Calculated properties

dilithium hexafluorozirconate (Li2ZrF6) (space group #15)
functional: r2SCAN
high-frequency dielectric constant ε_∞: 2.42
ionic dielectric constant: 8.26
index of refraction (n): 1.55
birefringence: 0.049
sub-bandgap reflectance: 0.047
electronic polarizability: 6.99 Å³ per formula unit

LaHfF7 (space group #4)
functional: r2SCAN
high-frequency dielectric constant ε_∞: 2.19
ionic dielectric constant: 5.50
index of refraction (n): 1.48
birefringence: 0.009
sub-bandgap reflectance: 0.037
electronic polarizability: 10.5 Å³ per formula unit

Rb2KCoF6 (space group #12)
functional: r²SCAN+U and HSE06
remark: has imaginary modes
high-frequency dielectric constant ε_∞: 2.14
ionic dielectric constant: 5.36
index of refraction (n): 1.46
birefringence: 0.009
sub-bandgap reflectance: 0.035
electronic polarizability: 11.3 Å³ per formula unit

ZnMoN2 (space group #194)
functional: HSE06
high-frequency dielectric constant ε_∞: 12.6
index of refraction (n): 3.54
birefringence: 0.924
sub-bandgap reflectance: 0.313
electronic polarizability: 7.41 Å³ per formula unit

Cs7Cd3Br13 (space group #140)
functional: r²SCAN and r²SCAN+rVV10
high-frequency dielectric constant ε_∞: 2.97
ionic dielectric constant: 3.92
index of refraction (n): 1.72
birefringence: 0.028
sub-bandgap reflectance: 0.070
electronic polarizability: 83.4 Å³ per formula unit

Sr2CaP4 (space group #43)
functional: HSE06
high-frequency dielectric constant ε_∞: 7.96
index of refraction (n): 2.82
birefringence: 0.277
sub-bandgap reflectance: 0.227
electronic polarizability: 28.8 Å³ per formula unit

Y3AuO6 (space group #2)
functional: HSE06
high-frequency dielectric constant ε_∞: 4.29
index of refraction (n): 2.07
birefringence: 0.277
sub-bandgap reflectance: 0.122
electronic polarizability: 16.9 Å³ per formula unit

Li2O2 (space group Pnma)
functional: HSE06
high-frequency dielectric constant ε_∞: 2.69
index of refraction (n): 1.64
birefringence: 0.303
sub-bandgap reflectance: 0.059
electronic polarizability: 2.77 Å³ per formula unit

KNaSiF6 (space group Pnma)
functional: HSE06
high-frequency dielectric constant ε_∞: 1.79
index of refraction (n): 1.34
birefringence: 0.004
sub-bandgap reflectance: 0.021
electronic polarizability: 6.04 Å³ per formula unit

RhTeCl (space group #12)
functional: HSE06
high-frequency dielectric constant ε_∞: 8.60
index of refraction (n): 2.93
birefringence: 0.762
sub-bandgap reflectance: 0.241
electronic polarizability: 11.9 Å³ per formula unit

Ba3NiON2 (space group P4/mmm)
functional: HSE06
high-frequency dielectric constant ε_∞: 5.13
index of refraction (n): 2.27
birefringence: 0.180
sub-bandgap reflectance: 0.150
electronic polarizability: 20.7 Å³ per formula unit

InVSe3 (space group #11)
functional: r²SCAN and PBEsol+U
high-frequency dielectric constant ε_∞: 13.6
ionic dielectric constant: 3.64
index of refraction (n): 3.69
birefringence: 0.540
sub-bandgap reflectance: 0.329
electronic polarizability: 23.3 Å³ per formula unit

TiSnO4 (space group #8)
functional: HSE06
high-frequency dielectric constant ε_∞: 4.69
index of refraction (n): 2.17
birefringence: 0.188
sub-bandgap reflectance: 0.136
electronic polarizability: 8.94 Å³ per formula unit

BaSr2In2O6 (space group #107)
functional: HSE06
high-frequency dielectric constant ε_∞: 3.78
index of refraction (n): 1.94
birefringence: 0.059
sub-bandgap reflectance: 0.103
electronic polarizability: 20.4 Å³ per formula unit

Li4(BH4)(NH2)3 (space group #199)
functional: HSE06
high-frequency dielectric constant ε_∞: 2.49
index of refraction (n): 1.58
birefringence: 0.000
sub-bandgap reflectance: 0.050
electronic polarizability: 11.4 Å³ per formula unit

Sr8P5F (space group #82)
functional: r²SCAN and r²SCAN+rVV10
remark: has imaginary modes
high-frequency dielectric constant ε_∞: 6.69
index of refraction (n): 2.59
birefringence: 0.082
sub-bandgap reflectance: 0.196
electronic polarizability: 60.0 Å³ per formula unit
largest ω_LO among the polar modes: 301 cm^-1

Ca2Mg(BO3)2 (space group #12)
functional: r2SCAN
high-frequency dielectric constant ε_∞: 3.04
ionic dielectric constant: 10.1
index of refraction (n): 1.74
birefringence: 0.085
sub-bandgap reflectance: 0.074
electronic polarizability: 11.0 Å³ per formula unit

nickel(II) stannate (NiSnO3) (space group #161)
functional: r²SCAN+U and HSE06
high-frequency dielectric constant ε_∞: 4.28
ionic dielectric constant: 6.15
index of refraction (n): 2.07
birefringence: 0.022
sub-bandgap reflectance: 0.121
electronic polarizability: 6.88 Å³ per formula unit

bismuth orthoniobate (BiNbO4) (space group #52)
functional: r2SCAN
high-frequency dielectric constant ε_∞: 5.55
index of refraction (n): 2.36
birefringence: 0.081
sub-bandgap reflectance: 0.163
electronic polarizability: 12.1 Å³ per formula unit
largest ω_LO among the polar modes: 789 cm^-1

In2GaAlTe4 (space group #5)
functional: r²SCAN and r²SCAN+rVV10
high-frequency dielectric constant ε_∞: 14.9
ionic dielectric constant: 8.69
index of refraction (n): 3.86
birefringence: 1.237
sub-bandgap reflectance: 0.347
electronic polarizability: 51.0 Å³ per formula unit

Ba2Ag2ZnO2Se2 (space group #64)
functional: HSE06
high-frequency dielectric constant ε_∞: 5.81
index of refraction (n): 2.41
birefringence: 0.006
sub-bandgap reflectance: 0.171
electronic polarizability: 27.2 Å³ per formula unit

LaYIn2Se4 (space group #10)
functional: r²SCAN and r²SCAN+rVV10
high-frequency dielectric constant ε_∞: 8.32
ionic dielectric constant: 22.7
index of refraction (n): 2.88
birefringence: 0.173
sub-bandgap reflectance: 0.235
electronic polarizability: 40.1 Å³ per formula unit

C8H10Br2MnN4O2 (space group C2/c)
functional: HSE06
high-frequency dielectric constant ε_∞: 3.04
index of refraction (n): 1.74
birefringence: 0.121
sub-bandgap reflectance: 0.073
electronic polarizability: 29.0 Å³ per formula unit

NaErCl4 (space group P2/c)
functional: r²SCAN and r²SCAN+rVV10
high-frequency dielectric constant ε_∞: 2.77
ionic dielectric constant: 3.50
index of refraction (n): 1.66
birefringence: 0.051
sub-bandgap reflectance: 0.062
electronic polarizability: 13.9 Å³ per formula unit